Computed values

compound & symmetry & system & method & remark & E$_{vac}$ − E$_{CBM}$ [eV] & lab value \\
\hline
zinc-blende GaN(110) surface & - & 11.1 Å slab & DFT-LDA & - & 4.47 & GaN (P63mc): electron affinity = 4.1 eV (n-type) \\
monoclinic Sr$_2$MgB$_2$S$_6$(100) surface & C2/m & 14.5 Å slab & GGA-PBE & - & 2.55 & - \\
rhombohedral ordered InTe$_{0.5}$Se$_{0.5}$ & R3m & atomically thin sheet, 2-layer slab & HSE06@PBE & doubtful & 4.08 & - \\
monoclinic SnGeSi(010) surface & Cm & 4.2-Å-thick slab passivated with hydrogen & GGA-PBEsol & - & 3.09 & - \\
chalcopyrite CdGeAs$_2$(110) surface & - & 4.2 Å slab & DFT-LDA & - & 4.61 & - \\
rhombohedral WS$_2$ & - & atomically thin sheet, 1 ML & DFT-LDA & - & 3.94 & - \\
MgSiO$_3$ ilmenite(0001) surface & - & 18.3 Å slab & RPBE+D3 & - & 1.01 & - \\
orthorhombic Ta$_2$O$_5$ (tantalum oxide) & Cmmm & (010) surface, 13.1 Å slab & HSE06@PBE & - & 3.96 & Ta2O5 (phase not stated): electron affinity = 3.3 eV \\
tetragonal zircon BiVO4 & I41/amd & (110) surface, 7.8 Å film & vdW-DF & - & 5.23 & - \\
Ge2Si & Imma & (100) surface, 7.9 Å film, hydrogen-capped & r2SCAN+rVV10 & - & 3.22 & - \\
orthorhombic Ga$_3$AsSb$_2$(100) surface & Imm2 & 4.3 Å slab & GGA-PBE & - & 3.88 & - \\
InGaAsBi & R3m & (11-20) surface, 6.6 Å film & GGA-PBE & - & 4.13 & - \\
rhombohedral MgTiNi$_2$Bi$_2$ intermetallic & R3m & (11-20) surface, 4.3 Å slab & PW91 & - & 3.87 & - \\
MgZnSe2 & R3m & (11-20) surface, 8.2 Å film & PBEsol+D3 & - & 3.54 & - \\
HfO2 & Pca21 & (100) surface, 10.4 Å film & SCAN & - & 2.86 & HfO2 (phase not stated): electron affinity = 2.5 eV \\
delafossite CuInO$_2$(11-20) surface & R-3m & 8.4 Å slab & GGA-PBE & - & 4.40 & - \\
rhombohedral ordered Cd$_{0.2}$Zn$_{0.8}$Se(11-20) surface & R3m & 4.0 Å slab & GGA-PBEsol & - & 3.54 & - \\
BiSb$_7$S$_6$Se$_6$ & - & atomically thin sheet & HSE06 hybrid DFT & doubtful & 4.41 & - \\
MoSSe & - & N substituting for S in a sheet, at an equibiaxial in-plane strain of +1%, 1 of every 12 replaced & HSE06 hybrid DFT & doubtful & 4.74 & - \\
rhombohedral AsP(11-20) surface & R3m & 5.4 Å slab & PBE+D3(BJ) & - & 4.57 & - \\
InGaPSb & P3m1 & (11-20) surface, 8.4 Å film & GGA-PBEsol & - & 3.93 & - \\
wurtzite AlAs(10-10) surface & - & 6.9 Å slab & RPBE & - & 3.68 & AlAs (zincblende, F-43m): electron affinity = 3.5 eV (298 K) \\
CsMgCl3 & P63/mmc & (10-10) surface, 6.2 Å film & PBE0@PBE & - & 0.56 & - \\
BiGeSbTe4 & R3m, rhombohedral & 2D sheet, 1 layer & DFT-LDA & - & 4.37 & - \\